Computed values

## Mo3Al (space group Pm-3n), substitutional Ru on the Mo site (Ru(Mo))
optB86b-vdW on r2SCAN geometries results
remark: not checked against measurements
solution energy (against bulk Ru and bulk Mo): 0.16 eV

## an extra Ni atom in amorphous Zn2SiO4, charge +2, Fermi level at mid-gap, mean over cells' lowest sites
PBEsol on r2SCAN geometries results
remark: not checked against measurements; a learned potential made the glass
solution energy (against bulk Ni): 0.73 eV
solution energy (against a free Ni atom): -4.73 eV

## rhodium monosilicide (space group Pnma), substitutional Ta on the Rh site (Ta(Rh)), rich limits set by the pure elements or spontaneous vacancies, ignoring other compounds
PBEsol on r2SCAN geometries results
remark: not checked against measurements; may not be converged with the cell's size
solution energy (Rh-rich, Ta from bulk Ta): 2.07 eV
solution energy (Si-rich, Ta from bulk Ta): 0.30 eV

## added Sn atom in a-SiOCN (11% H), charge +1, Fermi level at mid-gap, mean over cells' lowest sites
HSE06 on r2SCAN geometries results
remark: not checked against measurements; the glass is a bond-switching model
solution energy (against a free Sn atom): -0.75 eV

## N3Ta4 (space group I4/mmm), Ag-on-N substitution, vacancy-ordered rock-salt structure, lowest-energy inequivalent site
RPBE on r2SCAN geometries results
remark: not checked against measurements
solution energy (against bulk Ag and N2): 8.00 eV

## TaN (space group P-62m), Os on N's site
r2SCAN meta-GGA results
remark: not checked against measurements; may not be converged with the cell's size
solution energy (against bulk Os and N2): 8.87 eV

## molybdenum monophosphide (space group P-6m2), Cr at an interstitial site (Cr(i))
RPBE on r2SCAN geometries results
remark: not checked against measurements
solution energy (against bulk Cr): 4.61 eV

## single interstitial Ni atom in a-Zr2Al2O7, charge +2, Fermi level at mid-gap, mean over cells' lowest sites
PBEsol on r2SCAN geometries results
remark: not checked against measurements; a learned potential made the glass
solution energy (against bulk Ni): 1.68 eV
solution energy (against a free Ni atom): -3.78 eV

## tungsten mononitride (space group Pm-3m), Nb at an interstitial site (Nb(i))
RPBE on r2SCAN geometries results
remark: not checked against measurements
solution energy (against bulk Nb): -0.55 eV

## NbAl3 (space group I4/mmm), B trapped at a vacancy of Al, the lowest of the inequivalent Al sites, B next to 4 Nb and 8 Al, including the vacancy's formation, B taken from B2H6 with release of H2, removed Al referred to the pure element
PBEsol on rescaled r2SCAN geometries results
remark: not checked against measurements
solution energy (without zero-point energy): 1.87 eV
solution energy (with zero-point energy from r2SCAN): 1.48 eV

## single interstitial Co atom in a-ZrSiO4, charge 0, mean over cells' lowest sites
r2SCAN meta-GGA results
remark: not checked against measurements; a learned potential made the glass; charge or spin leaves the guest in some cells
solution energy (against bulk Co): 2.04 eV
solution energy (against a free Co atom): -2.59 eV

## Ru2Al3 (space group I4/mmm), Ar bound to the Ru vacancy, Ar next to 9 Al and 5 Ru, including the vacancy's formation, Ar taken from Ar gas, removed Ru referred to the pure element
RPBE on rescaled r2SCAN geometries results
remark: not checked against measurements
solution energy (without zero-point energy): 8.48 eV
solution energy (with zero-point energy from r2SCAN): 8.51 eV

## titanium carbosilicide (space group P63/mmc), Li at an interstitial site (Li(i))
r2SCAN meta-GGA results
remark: not checked against measurements
solution energy (against bulk Li): 1.27 eV

## Ni2Si (space group Pnma), interstitial Cl, most stable site, Cl next to 4 Ni and 2 Si, Cl taken from HCl with release of H2
RPBE on rescaled r2SCAN geometries results
remark: not checked against measurements; the small cell strains the interstitial, raising its energy
solution energy (without zero-point energy): 6.71 eV
solution energy (with zero-point energy from r2SCAN): 6.71 eV

## divanadium nitride (space group P-31m), substitutional Pd on the N site (Pd(N)), the lowest of the inequivalent sites
r2SCAN meta-GGA results
remark: not checked against measurements
solution energy (against bulk Pd and N2): 6.98 eV

## pentatitanium trisilicide (space group P63/mcm), substitutional Hf on the Ti site (Hf(Ti)), the lowest of the inequivalent sites, rich limits set by the pure elements or spontaneous vacancies, ignoring other compounds
optB86b-vdW on r2SCAN geometries results
remark: not checked against measurements
solution energy (Ti-rich, Hf from bulk Hf): -0.07 eV
solution energy (Si-rich, Hf from bulk Hf): -1.31 eV